- H/Co(0001) (θ = 1 ML, fcc hollows), reaction Mo(CO)6 → Mo(CO)5* + CO*, surface cell area 0.84 nm², p = 10 Pa: transition-state theory on rev-vdW-DF2//r2SCAN+rVV10 (remark: this method missed its lab check on sticking probabilities; another reaction may be faster; the product can fall back, so it assumes a further step that takes 1 s) common logarithm of the net per-site reaction rate in s⁻¹ at 150 °C, competition from other reactions ignored -16.6, common logarithm of the net per-site reaction rate in s⁻¹ at 250 °C, competition from other reactions ignored -16.0, common logarithm of the net per-site reaction rate in s⁻¹ at 350 °C, competition from other reactions ignored -15.7, common logarithm of the net per-site reaction rate in s⁻¹ at 450 °C, competition from other reactions ignored -15.3
- amorphous MoO3 with an OH density of 4.1 nm⁻², as a model of native Mo oxide, reaction Hf(MeCp)2Me2 → Hf(MeCp)2Me* + Me* (Hf(MeCp)2Me2 = dimethylbis(methylcyclopentadienyl)hafnium), surface cell area 1.46 nm², p = 10 Pa: transition-state theory on r2SCAN+rVV10 (remark: this method missed its lab check on sticking probabilities; an upper limit; from a constrained structure, not a true saddle; one patch of a glass that a learned potential made; the product can fall back, so it assumes a further step that takes 1 s; with estimated vibrations) common logarithm of the net per-site reaction rate in s⁻¹ at 150 °C, competition from other reactions ignored -2.4, common logarithm of the net per-site reaction rate in s⁻¹ at 250 °C, competition from other reactions ignored -2.3, common logarithm of the net per-site reaction rate in s⁻¹ at 350 °C, competition from other reactions ignored -2.2, common logarithm of the net per-site reaction rate in s⁻¹ at 450 °C, competition from other reactions ignored -3.0
- amorphous SiO2 with 4.1 OH per 100 Å² of surface, reaction O-H* + Ru(EtCp)2 → O-Ru(EtCp)* + EtCpH (Ru(EtCp)2 = bis(ethylcyclopentadienyl)ruthenium) at a full inhibitor layer of benzoic acid (bound by PhCOOH + OH* → C7H5O2* + H2O; 3.4 per nm²), less one molecule per cell,, surface cell area 1.45 nm², p = 10 Pa: transition-state theory on optB88-vdW//r2SCAN+rVV10 (remark: not checked against measurements; one patch of a glass that a learned potential made; the slab has a lower form; with estimated vibrations) common logarithm of the net per-site reaction rate in s⁻¹ at 150 °C, competition from other reactions ignored -33.4, common logarithm of the net per-site reaction rate in s⁻¹ at 250 °C, competition from other reactions ignored -25.1, common logarithm of the net per-site reaction rate in s⁻¹ at 350 °C, competition from other reactions ignored -21.2
- amorphous HfO2 with 6.7 OH per 100 Å² of surface, reaction Si2H6 → SiH2(SiH3)* + H*, surface cell area 1.19 nm², p = 10 Pa: transition-state theory on optB88-vdW//r2SCAN+rVV10 (remark: r2SCAN+rVV10 missed its lab check on sticking probabilities; a lower path may exist; one patch of a glass that a learned potential made; other bonds change too; the product can fall back, so it assumes a further step that takes 1 s; the saddle may be that of another motion; with estimated vibrations) common logarithm of the net per-site reaction rate in s⁻¹ at 150 °C, competition from other reactions ignored -13.1, common logarithm of the net per-site reaction rate in s⁻¹ at 250 °C, competition from other reactions ignored -13.2, common logarithm of the net per-site reaction rate in s⁻¹ at 350 °C, competition from other reactions ignored -13.2, common logarithm of the net per-site reaction rate in s⁻¹ at 450 °C, competition from other reactions ignored -13.3